Task: estimate the r2SCAN meta-GGA result for Sr3Ru2Ge7 in Cmmm.
Answer: resistivity × MFP, worst axis 48.4 ×10⁻¹⁶ Ω m²

Q: What does r2SCAN meta-GGA give for Zr4AlGe in P4/mcc?
A: The resistivity × MFP, worst axis is 18.1 ×10⁻¹⁶ Ω m².

Task: estimate the r2SCAN meta-GGA result for MoRh5In4 in P4/mmm.
Answer: resistivity × MFP, worst axis 13.6 ×10⁻¹⁶ Ω m²

Task: estimate the r2SCAN meta-GGA result for Sc8AuGa2 in C2/m.
Answer: resistivity × MFP, worst axis 72.6 ×10⁻¹⁶ Ω m²

Task: estimate the r²SCAN+rVV10 result for Y4P2Te in R-3m.
Answer: resistivity × MFP, worst axis 120 ×10⁻¹⁶ Ω m²

Task: estimate the r2SCAN meta-GGA result for YScAsSe in R3m.
Answer: resistivity × MFP, worst axis 61.8 ×10⁻¹⁶ Ω m²

Q: What does r²SCAN+rVV10 give for PtAu2In2Bi2 in C2/m?
A: The resistivity × MFP, worst axis is 23.9 ×10⁻¹⁶ Ω m².

Task: estimate the r2SCAN meta-GGA result for Y2Pd4InSn in P-3m1.
Answer: resistivity × MFP, worst axis 20.9 ×10⁻¹⁶ Ω m²

Q: What does r2SCAN meta-GGA give for La2IrGa3 in Fmmm?
A: The resistivity × MFP, worst axis is 35.9 ×10⁻¹⁶ Ω m².

Q: What does r2SCAN meta-GGA give for Ti2MnPt in P4/mmm?
A: The resistivity × MFP, worst axis is 9.79 ×10⁻¹⁶ Ω m² and the transport spin polarization P_t is 35 %.

Q: What does r2SCAN meta-GGA give for Sc3MgRu2 in P4/mmm?
A: The resistivity × MFP, worst axis is 12.8 ×10⁻¹⁶ Ω m².

Q: What does r2SCAN meta-GGA give for SrZn7Al5 in Imm2?
A: The resistivity × MFP, worst axis is 19.0 ×10⁻¹⁶ Ω m².

Task: estimate the r2SCAN meta-GGA result for Sc3Mg3In2 in Pm.
Answer: resistivity × MFP, worst axis 29.3 ×10⁻¹⁶ Ω m²

Task: estimate the r2SCAN meta-GGA result for Hf4Mo2C3As3 in C2/c.
Answer: resistivity × MFP, worst axis 34.9 ×10⁻¹⁶ Ω m²

Q: What does r2SCAN meta-GGA give for SrIn in Cmcm?
A: The resistivity × MFP, worst axis is 102 ×10⁻¹⁶ Ω m².

Task: estimate the r2SCAN meta-GGA result for Ti3FeC in Cmcm.
Answer: resistivity × MFP, worst axis 40.6 ×10⁻¹⁶ Ω m²

Q: What does r2SCAN meta-GGA give for MgRhSn in P4/nmm?
A: The resistivity × MFP, worst axis is 15.1 ×10⁻¹⁶ Ω m².

Task: estimate the r2SCAN meta-GGA result for Ir3Ge4 in C2/m.
Answer: resistivity × MFP, worst axis 28.9 ×10⁻¹⁶ Ω m²

Q: What does r²SCAN+rVV10 give for Cs2HgBr in Cmcm?
A: The resistivity × MFP, worst axis is 944 ×10⁻¹⁶ Ω m².

Q: What does r2SCAN meta-GGA give for La3Rh2Ir7 in R-3m?
A: The resistivity × MFP, worst axis is 16.7 ×10⁻¹⁶ Ω m².

Q: What does r2SCAN meta-GGA give for TiRhP in P-62m?
A: The resistivity × MFP, worst axis is 37.0 ×10⁻¹⁶ Ω m².

Task: estimate the r2SCAN meta-GGA result for Mg2Pd3Ga2 in C2/m.
Answer: resistivity × MFP, worst axis 16.7 ×10⁻¹⁶ Ω m²

Q: What does r2SCAN meta-GGA give for Zr4Ti2In3C3 in C2/c?
A: The resistivity × MFP, worst axis is 87.7 ×10⁻¹⁶ Ω m².

Q: What does r2SCAN meta-GGA give for Mn3GaC2 in P6_3/mmc?
A: The resistivity × MFP, worst axis is 204 ×10⁻¹⁶ Ω m².

Task: estimate the r2SCAN meta-GGA result for V5Co in Cmmm.
Answer: resistivity × MFP, worst axis 8.81 ×10⁻¹⁶ Ω m² and transport spin polarization P_t -12 %

Q: What does r2SCAN meta-GGA give for Zr6CuO in P-1?
A: The resistivity × MFP, worst axis is 29.4 ×10⁻¹⁶ Ω m².

Task: estimate the r2SCAN meta-GGA result for HoPd2Ge in Pnma.
Answer: resistivity × MFP, worst axis 47.7 ×10⁻¹⁶ Ω m²

Q: What does r2SCAN meta-GGA give for Zr3CoRh2 in Cmmm?
A: The resistivity × MFP, worst axis is 16.7 ×10⁻¹⁶ Ω m².

Task: estimate the r2SCAN meta-GGA result for TiTa5Mo6 in Immm.
Answer: resistivity × MFP, worst axis 7.99 ×10⁻¹⁶ Ω m²

Q: What does r2SCAN meta-GGA give for Ni8Ge2Si in Immm?
A: The resistivity × MFP, worst axis is 21.4 ×10⁻¹⁶ Ω m².

Task: estimate the r²SCAN+rVV10 result for CaLaTe2 in P6_3/mmc.
Answer: resistivity × MFP, worst axis 272 ×10⁻¹⁶ Ω m²

Task: estimate the r2SCAN meta-GGA result for BaMg5Ge2 in Immm.
Answer: resistivity × MFP, worst axis 80.8 ×10⁻¹⁶ Ω m²